DFT results

formula & symmetry & system & theory & remark & result \\
\hline
AlTeS & P21/c & +4.5% shear strain between [010] and [001] & GGA-PBEsol & - & density of states within about 0.4 eV of the Fermi level 0.220 states/eV per atom; energy relative to the unstrained cell 12.97 meV/atom; shear stress 3.316 GPa \\
scheelite-type SmAsO₄ & - & (001) biaxial strain, ε = -0.8% & GGA-PBEsol & - & volume 12.1 Å³/atom \\
rhombohedral Ca₂Cu₃Ga & R3̄m & - & r²SCAN+rVV10 & - & volume 17.5 Å³/atom \\
tetragonal KCu₄Bi₃ & P4/mmm & - & r²SCAN & - & density of states within about 0.2 eV of the Fermi level 0.244 states/eV per atom \\
rhombohedral CsICl₆ & R3̄ & (0001) biaxial strain, ε = -4.5% & r²SCAN & - & calculated smallest direct gap 2.684 eV \\
rhombohedral MgCuSSe & R3m & - & SevenNet-0 (machine-learned potential) & without LO-TO splitting & highest zone-center phonon 329 cm-1 \\
NbZn2 & I4/mmm & - & GGA-PBEsol & - & density of states within about 0.2 eV of the Fermi level 0.301 states/eV per atom; mean Fermi velocity 6.707 10⁵ m/s; shear modulus (Hill average) 67.75 GPa; Young's modulus (Hill average) 175.1 GPa; Poisson's ratio (Hill average) 0.292; longitudinal speed of sound in a polycrystal 5.264 km/s \\
tetragonal Ni₄Cu₃Zn & I4/mmm & (100) biaxial strain, ε = -0.8% & r²SCAN & - & energy relative to the unstrained cell 1.722 meV/atom; mean in-plane stress, positive in tension -3.093 GPa \\
monoclinic Sc₂Ga₄AlInO₁₂ & C2 & - & MVS & - & calculated band gap 3.71 eV \\
orthorhombic Pd₆AuCu₂Sn₃ & Pmmm & - & BEEF-vdW & - & density of states within about 0.4 eV of the Fermi level 0.469 states/eV per atom \\
trigonal LiYbAu₂P₂ & P3̄m1 & - & BEEF-vdW & doubtful: differences from other cells or methods may come from unequal k-meshes, smearings or other settings & density of states within about 0.2 eV of the Fermi level 0.078 states/eV per atom \\
Nb3Mo5 & P4/mmm & - & optB88-vdW & - & density of states within about 0.2 eV of the Fermi level 0.500 states/eV per atom \\